Simulation summary

r2SCAN+rVV10 gives a surface Ir atom (bonded to 9 Ir, and to N of the adsorbate; 0.1 Å above the adsorbate-free surface's top heavy atom; one of 3 alike) beside the adsorbed product of the step Ta(NMe2)5 → Ta(NMe2)4* + NMe2* on bare Ir(111) (coverage 0.98 per nm²) (remark: the product may have lower forms) a minimum bond distance r_min(Ir–Ir) of 2.72 Å, a longest Ir–Ir bond length of 2.78 Å and a distance from surface Ir to the bonded N atom of the adsorbate of 2.13 Å.